First-principles data

Al(CH2CHCH2)Cl2 adsorbed on Al/Co-terminated CoAl(110) | rev-vdW-DF2 (remark: this method missed its lab check on binding energies; some starts fell apart, so it may be short-lived) | G_ads (harmonic), 10 Pa, 200 °C: -1.51 eV | G_ads (harmonic), 10 Pa, 300 °C: -1.21 eV | G_ads (harmonic), 10 Pa, 400 °C: -0.91 eV
adsorbed HCl on Al/Ir-terminated IrAl(110) | optB88-vdW//rev-vdW-DF2 (remark: the same calculation in rev-vdW-DF2 missed its lab check on binding energies) | G_ads (harmonic), 10 Pa, 200 °C: 0.65 eV | G_ads (harmonic), 10 Pa, 300 °C: 0.84 eV | G_ads (harmonic), 10 Pa, 400 °C: 1.04 eV
SiCl2 adsorbed on Rh(211) | rev-vdW-DF2 (remark: this method missed its lab check on binding energies; some starts fell apart, so it may be short-lived) | G_ads (harmonic), 10 Pa, 200 °C: -2.56 eV | G_ads (harmonic), 10 Pa, 300 °C: -2.30 eV | G_ads (harmonic), 10 Pa, 400 °C: -2.05 eV
SiH2Br2(ads) on Mo(321) | optB88-vdW//rev-vdW-DF2 (remark: the same calculation in rev-vdW-DF2 missed its lab check on binding energies; some starts fell apart, so it may be short-lived) | G_ads (harmonic), 10 Pa, 200 °C: 0.16 eV | G_ads (harmonic), 10 Pa, 300 °C: 0.40 eV | G_ads (harmonic), 10 Pa, 400 °C: 0.65 eV
BHCl2(ads) on Ru(0001) | rev-vdW-DF2 (remark: this method missed its lab check on binding energies) | G_ads (harmonic), 10 Pa, 200 °C: -0.89 eV | G_ads (harmonic), 10 Pa, 300 °C: -0.63 eV | G_ads (harmonic), 10 Pa, 400 °C: -0.37 eV
atomic F adsorbed on Si-terminated C49-TiSi2(021) (axes a < c < b) | RPBE//rev-vdW-DF2 (remark: the same calculation in rev-vdW-DF2 missed its lab check on binding energies) | G_ads (harmonic), 10 Pa, 200 °C: -3.67 eV | G_ads (harmonic), 10 Pa, 300 °C: -3.46 eV | G_ads (harmonic), 10 Pa, 400 °C: -3.25 eV
AlCl adsorbed on Al-terminated Al3Ta(110) | rev-vdW-DF2 (remark: this method missed its lab check on binding energies; some starts fell apart, so it may be short-lived) | G_ads (harmonic), 10 Pa, 200 °C: -0.30 eV | G_ads (harmonic), 10 Pa, 300 °C: -0.07 eV | G_ads (harmonic), 10 Pa, 400 °C: 0.17 eV
Si2H6/MoSi2(110) (tetragonal phase, Mo/Si-terminated) | rev-vdW-DF2 (remark: this method missed its lab check on binding energies; an adsorbate has partly split) | G_ads (harmonic), 10 Pa, 200 °C: -0.89 eV | G_ads (harmonic), 10 Pa, 300 °C: -0.63 eV | G_ads (harmonic), 10 Pa, 400 °C: -0.36 eV